Calculated properties

Task: estimate the TPSSh result for trigonal SrAg₂SeTe (P3m1).
Answer: calculated widest gap near the Fermi level 1.020 eV and calculated gap between filled and empty levels 1.020 eV

Q: What does HSE06 give for LaMo2Si2C (P4/mmm)?
A: The density of states within about 0.4 eV of the Fermi level is 0.338 states/eV per atom, the shear modulus (Hill average) is 118.4 GPa, the Young's modulus (Hill average) is 292.1 GPa, the elastic constant C11 is 414.8 GPa, the elastic constant C12 is 95.24 GPa and the elastic constant C13 is 82.45 GPa.

Task: estimate the HSE06 result for Mg8Pt4Pd2ZnIn (P2/m).
Answer: density of states within about 0.4 eV of the Fermi level 0.272 states/eV per atom

Q: What does LDA give for a two-dimensional (2D) nanosheet of trigonal GeGaSbSe (P3m1) (1 ML)?
A: The electron affinity is 4.24 eV.

Q: What does M08-HX give for S at the Cl position (site 1 of 2) in tetragonal FrAuCl₃ (I4/mmm) (1 in every 24 substituted)?
A: The net spin moment of the cell is 1 μB and the largest spin moment on one atom is 0.534 μB.

Task: estimate the LC-ωPBE result for triclinic CdZn₇SeTe₇ (P1).
Answer: calculated widest gap near the Fermi level 6.263 eV and calculated gap between filled and empty levels 6.263 eV

Task: estimate the SG4 result for monoclinic TiTa₂Nb₂(100) surface (C2/m) (film 6.7 angstroms in thickness).
Answer: work function 3.83 eV

Task: estimate the r2SCAN+D4 result for the neutral He interstitial in monoclinic CuSeO₄ (C2/c) (36 atoms per supercell).
Answer: net spin moment of the cell 6 μB and largest spin moment on one atom 0.697 μB

Task: estimate the r2SCAN result for tetragonal Ta₂Rh₂In (I4/mmm).
Answer: volume 16.9 Å³ per atom

Q: What does r2SCAN give for Mg6AuGa (I4/mmm)?
A: The formation energy is -0.18 eV per atom.

Q: What does vdW-DF3-opt1 give for tetragonal K₂HgGeSe₄(100) surface (I4̄2m) (film 4.0 angstroms in thickness)?
A: The ionization energy is 5.39 eV.

Task: estimate the r2SCAN result for Ir substituting for Co (site 2 of 3) in Ti2Co3Ni4Al5 (P4mm) (16.7% Ir).
Answer: density of states within about 0.4 eV of the Fermi level 0.644 states/eV per atom

Q: What does r2SCAN give for Ir substituting for Rh in Mn3Rh2Se8 (C2/m) (1 in 4) (remark: not the ground state)?
A: The substitution energy is 0.54 eV.

Task: estimate the r2SCAN result for neutral antisite Ni on the S sublattice in orthorhombic NiSO₄ (Cmcm) (36 atoms per supercell) (remark: not the ground state).
Answer: mean outward shift of the defect site's first shell of neighbours 0.247 Å and largest shift of a host atom 0.270 Å

Q: What does HSE06 give for the neutral Al self-interstitial in monoclinic Ga₆AlP₃As₄ (Cm) (42-atom simulation cell, with respect to the elemental phases) (remark: doubtful: it includes the strain energy of another functional's geometry)?
A: The formation energy is 3.53 eV.

Task: estimate the vdW-DF-cx result for monoclinic La₅Ag₄(010) surface (C2/m) (film 6.0 angstroms in thickness).
Answer: density of states within about 0.2 eV of the Fermi level 1.286 states/eV per atom

Task: estimate the r2SCAN result for a sheet of GeSbTe3.
Answer: work function 4.97 eV

Task: estimate the HSE06 result for a neutral Hf interstitial in HfZrSn2S8 (C2/m) (24-atom cell, from the pure elements) (remark: doubtful: it includes the strain energy of another functional's geometry).
Answer: formation energy -3.45 eV

Q: What does SCAN+rVV10 give for tetragonal CdAg₁₁Al₂₀ (I4̄m2)?
A: The density of states within about 0.4 eV of the Fermi level is 0.360 states/eV per atom.

Task: estimate the r2SCAN+D3(BJ) result for a two-dimensional (2D) nanosheet of rhombohedral GeP (R3m) (4 ML).
Answer: cleavage energy 0.32 J/m²

Q: What does r2SCAN+SOC give for monoclinic V₇W₂Mo₂(100) surface (C2/m) (film 5.4 angstroms in thickness)?
A: The density of states within about 0.2 eV of the Fermi level is 1.253 states/eV per atom.

Task: estimate the MACE-MPA-0 (machine-learned potential) result for triclinic Ag₇Cu₂(100) surface (P1̄) (film 4.8 angstroms in thickness) (remark: doubtful: a label or description may not fit the structure that was computed).
Answer: surface energy 0.91 J/m²

Q: What does LDA give for Bi at the Te position in trigonal PtSeTe (P3̄m1) (dopant: Bi, 25%)?
A: The density of states within about 0.4 eV of the Fermi level is 0.371 states/eV per atom.

Q: What does r2SCAN give for a neutral Hf vacancy defect in tetragonal Hf₂Fe₂Zn (P4/mbm) (30 atoms per supercell) (remark: doubtful)?
A: The net spin moment of the cell is 22.37 μB.

Q: What does PBEsol give for W3Mo5 (Im-3m)?
A: The density of states within about 0.4 eV of the Fermi level is 0.598 states/eV per atom.

Q: What does LDA give for a neutral Ni vacancy defect in monoclinic SrMg₁₁Ni (C2/m) (52 atoms per supercell)?
A: The density of states within about 0.4 eV of the Fermi level is 0.548 states/eV per atom.

Task: estimate the r2SCAN result for the neutral Cl self-interstitial in rhombohedral RbLi₂YCl₆ (R3̄) (40 atoms per supercell).
Answer: calculated widest gap near the Fermi level 4.105 eV and calculated gap between filled and empty levels 1.430 eV

Task: estimate the HSE06 result for Ca at the Sr position in cubic Sr₂HfAlO₆ (Fm3̄m) (1 in every 8 substituted).
Answer: substitution energy 0.35 eV

Task: estimate the r2SCAN result for Au at the Ti position in corundum-type Ti₂O₃ (dopant: Au, 25%).
Answer: density of states within about 0.4 eV of the Fermi level 0.668 states/eV per atom

Q: What does LDA give for the neutral Cs self-interstitial in trigonal CsKSeF₆ (P312) (27-atom simulation cell, with respect to the elemental phases) (remark: doubtful: it includes the strain energy of another functional's geometry)?
A: The formation energy is -0.51 eV.

Q: What does HSE06 give for tetragonal Al₂S₃ (I4₁md)?
A: The lattice constant a is 6.735 Å, the lattice constant c is 10.61 Å, the density is 2.072 g/cm³, the mean distance to the nearest neighbour is 2.228 Å and the mean distance from S to its 2 nearest neighbours is 2.259 Å.
Experimentally, Al2S3 (wurtzite, P63mc) has a density of 2.55 g/cm³.

Task: estimate the r2SCAN result for triclinic CdHg₅S₂Se₄ (P1) (remark: doubtful).
Answer: formation energy -0.31 eV per atom